When CrPS₄ (#12) is calculated with rev-vdW-DF2, the mean spacing of the layers is 6.067 Å.